DFT results

With PET-MAD-S 1.6 (machine-learned potential), we obtain for a neutral As vacancy in Ti6ZnAs2 (P31m) (54-atom cell, from the pure elements) a defect formation energy of 4.48 eV.

Calculations on a neutral Hg interstitial in MgCd6HgTe8 (P1) (32-atom cell, from the pure elements) with DFT (PBEsol) yield a defect formation energy of 1.03 eV.